Task: estimate the PBEsol result for β-Ti.
Answer: density of states within about 0.2 eV of the Fermi level 2.154 states/eV per atom, mean Fermi velocity 3.117 10⁵ m/s and energy relative to the hcp structure 102.8 meV/atom

Q: What does PBE give for Ag3 Au3 Bi2 (space group Pmm2) (at the lattice parameters of Au₃Ag₃Sn₂)?
A: The density of states within about 0.2 eV of the Fermi level is 0.335 states/eV per atom.